Computed values

The reaction Mo(NMe2)3* + H2 → MoH(NMe2)2* + HNMe2 on OH-terminated a-TiO<sub>2</sub> (4.1 groups/nm²) following O–H* + Mo[N(CH3)2]4(g) → O–Mo[N(CH3)2]3* + HN(CH3)2(g) (A = 1.46 nm² per cell) was studied in rev-vdW-DF2//r²SCAN+rVV10 (remark: not checked against measurements; its electronic state is in doubt; one patch of a glass that a learned potential made; the precursor's own reaction is doubtful), where its overall reaction energy, separated reactants to separated products equals 1.58 eV and its product desorption energy equals 1.57 eV.
The reaction C4H9S* + H2 → BuSH + H* at a full inhibitor layer of butanethiol (bound by BuSH + OH* → C4H9S* + H2O; 3.8 per nm²) on OH-terminated disordered RuO<sub>2</sub> layer on Ru(0001) at 3.8 OH/nm², modelling native ruthenium oxide (A = 1.57 nm² per cell) was studied in RPBE//r²SCAN+rVV10 (remark: r2SCAN+rVV10 missed its lab check on layers' densities and losses; its electronic state is in doubt; one patch of a glass that a learned potential made), where its annealed-surface reaction energy, separated reactants to separated products equals -0.32 eV.
Within rev-vdW-DF2//r²SCAN+rVV10, the reaction Ru(EtCp)2 → Ru(EtCp)* + EtCp* (Ru(EtCp)2 = bis(ethylcyclopentadienyl)ruthenium) on tungsten (110) surface with an ordered (2×1) oxygen adlayer in three-fold hollows at half-monolayer coverage (A = 1.13 nm² per cell) (remark: not checked against measurements) is found to have a reaction energy before product desorption, relative to the separated reactants, with the surface annealed of -1.52 eV.
The reaction C8H20NSi* → CH2* + C7H18NSi* at a full inhibitor layer of butyl(dimethylamino)dimethylsilane (bound by SiMe2(nBu)(NMe2) → SiC8H20N* + ½ H2; 2.0 per nm²) on bare Mo(110) surface (A = 1.54 nm² per cell) was studied in r²SCAN+rVV10 (remark: this method missed its lab check on layers' densities and losses; the products may lie far above their lowest places), where its reaction energy to the adsorbed products equals -0.30 eV.
Within r²SCAN+rVV10, the reaction [C4H9S]* + Cu(hfac)2 → hfac* + [C4H9S]Cu(hfac)* (Cu(hfac)2 = bis(hexafluoroacetylacetonato)copper) at a full inhibitor layer of butanethiol (bound by BuSH → C4H9S* + ½ H2; 6.1 per nm²) on bare Cu(111) surface (A = 1.48 nm² per cell) (remark: not checked against measurements; a product has no bond to the surface, and might desorb; a surface atom is drawn up, over an unknown barrier) is found to have a reaction energy to the adsorbed products, relative to the separated reactants of 0.76 eV and an overall reaction energy, separated reactants to separated products of 3.62 eV.
The reaction HfCl4 → HfCl3* + Cl* at a full inhibitor layer of aniline (bound by aniline + OH* → C6H6N* + H2O; 3.3 per nm²) on hexagonal La<sub>2</sub>O<sub>3</sub>(0001) surface with a hydroxyl density of 10.0 OH/nm² (A = 1.20 nm² per cell) was studied in r²SCAN+rVV10 (remark: not checked against measurements; a surface atom is drawn up, over an unknown barrier; other bonds change too; the slab has a lower form; the surface has many forms, and lower ones may exist), where its reaction energy to the adsorbed products, relative to the separated reactants equals -1.12 eV.
The reaction Cl* + RuO4 → RuO4Cl* (bound by one of its O in the place of that Cl) on chlorinated m-HfO<sub>2</sub>(-111) (2.3 terminal Cl/nm², 6.9 bridging Cl/nm²) (A = 1.31 nm² per cell) was studied in r²SCAN+rVV10 (remark: not checked against measurements; includes the strain of a crowded layer), where its reaction energy to the adsorbed products, relative to the separated reactants equals 0.60 eV.
The reaction [C6H5S]* + MoCl5 → Cl* + [C6H5S]MoCl4* at a full inhibitor layer of benzenethiol (bound by PhSH → C6H5S* + ½ H2; 2.8 per nm²) on clean TiN (100) facet (A = 1.78 nm² per cell) was studied in r²SCAN+rVV10 (remark: not checked against measurements; in the adsorbed product the ligand only bridges to the surface), where its reaction energy to the adsorbed products, relative to the separated reactants equals -3.01 eV.
The reaction Ru(dmbd)(CO)3 → Ru(CO)3* + dmbd* (Ru(dmbd)(CO)3 = tricarbonyl(2,3-dimethylbutadiene)ruthenium) on Ru(0001) with 1 ML of H in fcc hollow sites (A = 1.01 nm² per cell) was studied in optB88-vdW//r²SCAN+rVV10 (remark: not checked against measurements), where its reaction energy to the adsorbed products, relative to the separated reactants equals -0.80 eV.
The reaction Si2H6 → SiH2(SiH3)* + H* (with one of the surface's OH pulled off it and onto the Si, so that the unit has no bond to the surface) on non-crystalline Al<sub>2</sub>O<sub>3</sub> with 7.2 surface OH groups per square nanometer (A = 1.11 nm² per cell) was studied in optB88-vdW//r²SCAN+rVV10 (remark: not checked against measurements; a product has no bond to the surface, and might desorb; one patch of a glass that a learned potential made; the slab has a lower form), where its reaction energy to the adsorbed products, relative to the separated reactants equals -0.34 eV.
Within optB88-vdW//r²SCAN+rVV10, the reaction Hf(NMe2)4 → C8H23HfN4* + H* (by C-H scission, with the H going to the surface's N; Hf(NMe2)4 = tetrakis(dimethylamido)hafnium) on uncovered cubic TaN(100) in a distorted form (A = 1.54 nm² per cell) (remark: not checked against measurements; a structure isn't fully relaxed; its electronic state is in doubt; the ideal slab's distortion is peculiar to this cell) is found to have a reaction energy to the adsorbed products, relative to the separated reactants of -2.54 eV.
Within r²SCAN+rVV10, the reaction C4H12NSi* + H2 → C4H13NSi + H* at a full inhibitor layer of bis(dimethylamino)dimethylsilane (bound by SiMe2(NMe2)2 + H* → SiC4H12N* + C2H7N; 2.8 per nm²) on native cobalt oxide, modelled as wurtzite CoO(0001) with 5.7 bridging OH/nm² (A = 1.40 nm² per cell) (remark: this method missed its lab check on layers' densities and losses) is found to have a reaction energy to the adsorbed products, relative to the separated reactants of 1.07 eV, an overall reaction energy, separated reactants to separated products of 1.95 eV and a product desorption energy of 0.88 eV.